{"formula": "Ti4Ge(PO4)6", "sg": "R3", "xc": "r2SCAN+U shifted to the HSE06 gap", "direct absorption onset at α = 1 μm⁻¹ [eV]": 4.34, "calculated absorption threshold measured from the band-gap energy [eV]": 0.06, "direct absorption onset at α = 10 μm⁻¹ [eV]": 4.52, "direct contribution to the absorption coefficient at 589 nm [per μm]": 0.00, "photovoltaic efficiency limit of a 0.5 μm film from direct optical transitions [%]": 0.0}
{"formula": "Na2TlBiCl6", "sg": "R3, #146", "xc": "r2SCAN shifted to the HSE06 gap + spin-orbit coupling", "direct absorption onset at α = 1 μm⁻¹ [eV]": 3.39, "calculated absorption threshold measured from the band-gap energy [eV]": 0.03, "direct absorption onset at α = 10 μm⁻¹ [eV]": 3.63, "direct contribution to the absorption coefficient at 589 nm [per μm]": 0.00, "photovoltaic efficiency limit of a 0.5 μm film from direct optical transitions [%]": 1.7}
{"formula": "Cs2KLiSe2", "sg": "Ibam", "xc": "r2SCAN+rVV10 shifted to the HSE06 gap", "direct absorption onset at α = 1 μm⁻¹ [eV]": 3.32, "calculated absorption threshold measured from the band-gap energy [eV]": 0.18, "direct absorption onset at α = 10 μm⁻¹ [eV]": 3.85, "direct contribution to the absorption coefficient at 589 nm [per μm]": 0.00, "photovoltaic efficiency limit of a 0.5 μm film from direct optical transitions [%]": 2.0}
{"formula": "KAgC2", "sg": "P4/mmm", "xc": "r2SCAN shifted to the HSE06 gap", "direct absorption onset at α = 1 μm⁻¹ [eV]": 3.94, "calculated absorption threshold measured from the band-gap energy [eV]": 0.62, "direct absorption onset at α = 10 μm⁻¹ [eV]": 3.98, "direct contribution to the absorption coefficient at 589 nm [per μm]": 0.00, "photovoltaic efficiency limit of a 0.5 μm film from direct optical transitions [%]": 0.1}
{"formula": "LiTbO2", "sg": "Pnma, #62", "xc": "r2SCAN shifted to the HSE06 gap", "remark": "4f levels left out", "direct absorption onset at α = 1 μm⁻¹ [eV]": 6.32, "calculated absorption threshold measured from the band-gap energy [eV]": 0.09, "direct absorption onset at α = 10 μm⁻¹ [eV]": 6.70, "direct contribution to the absorption coefficient at 589 nm [per μm]": 0.00, "photovoltaic efficiency limit of a 0.5 μm film from direct optical transitions [%]": 0.0}
{"formula": "6H-RbMgCl3", "sg": "P63/mmc, #194", "xc": "r2SCAN+rVV10 shifted to the HSE06 gap", "direct absorption onset at α = 1 μm⁻¹ [eV]": 6.71, "calculated absorption threshold measured from the band-gap energy [eV]": 0.39, "direct absorption onset at α = 10 μm⁻¹ [eV]": 7.65, "direct contribution to the absorption coefficient at 589 nm [per μm]": 0.00, "photovoltaic efficiency limit of a 0.5 μm film from direct optical transitions [%]": 0.0}
{"formula": "Li2UMo2O10", "sg": "P-1, #2", "xc": "r2SCAN shifted to the HSE06 gap + spin-orbit coupling", "direct absorption onset at α = 1 μm⁻¹ [eV]": 4.75, "calculated absorption threshold measured from the band-gap energy [eV]": 0.44, "direct absorption onset at α = 10 μm⁻¹ [eV]": 4.99, "direct contribution to the absorption coefficient at 589 nm [per μm]": 0.00, "photovoltaic efficiency limit of a 0.5 μm film from direct optical transitions [%]": 0.0}
{"formula": "RbTiSn2Cl8", "sg": "P-1", "xc": "r2SCAN+U+rVV10 shifted to the HSE06 gap", "direct absorption onset at α = 1 μm⁻¹ [eV]": 3.73, "calculated absorption threshold measured from the band-gap energy [eV]": 0.98, "direct absorption onset at α = 10 μm⁻¹ [eV]": 4.46, "direct contribution to the absorption coefficient at 589 nm [per μm]": 0.00, "photovoltaic efficiency limit of a 0.5 μm film from direct optical transitions [%]": 1.6}